Calculated properties

## Sc₂InAlN₄ (space group P4mm), +0.75% equibiaxial strain in (001)
HSE06 hybrid DFT results
lattice strain Δd/d0 of the (001) planes: -0.567 %